Simulation summary

1. amorphous In-Ga-Zn oxide (In:Ga:Zn = 3:2:1), random O atom, defect-free: r2SCAN with a full core hole (remark: such values missed their lab check; a learned potential made the glass) O K-edge XAS centroid (528–548 eV, 1 eV broadening, calibrated to the measured ZnO peak, averaged over the 4 O sites bonded to 2 In, 1 Ga and 1 Zn) 538.48 eV, spectral centroid Ec of the O K-edge absorption over 528–548 eV at 1 eV broadening, calibrated using the measured ZnO peak and averaged over the 3 sites with 2 In + 1 Zn coordination 538.33 eV, spectral centroid Ec of the O K-edge absorption over 528–548 eV at 1 eV broadening, calibrated using the measured ZnO peak and averaged over the 7 sites with 3 In + 1 Ga coordination 538.56 eV, spectral centroid Ec of the O K-edge absorption over 528–548 eV at 1 eV broadening, calibrated using the measured ZnO peak and averaged over the 5 sites with 3 In + 1 Zn coordination 538.25 eV, O K-edge XAS centroid (528–548 eV, 1 eV broadening, calibrated to the measured ZnO peak, averaged over the 5 O sites bonded to 4 In) 538.44 eV, spectral centroid Ec of the O K-edge absorption over 528–548 eV at 1 eV broadening, calibrated using the measured ZnO peak and averaged over the 3 sites with 1 In + 2 Ga coordination 538.94 eV
2. amorphous Ga-Zn mixed oxide with a molar Ga-to-Zn ratio of 5:1, random O atom, defect-free: r2SCAN with half a core hole (remark: such values missed their lab check; a learned potential made the glass) O K-edge XAS centroid (528–548 eV, 1 eV broadening, calibrated to the measured ZnO peak, averaged over the 26 O sites bonded to 3 Ga) 539.39 eV, spectral centroid Ec of the O K-edge absorption over 528–548 eV at 1 eV broadening, calibrated using the measured ZnO peak and averaged over the 6 sites with 3 Ga + 1 Zn coordination 539.43 eV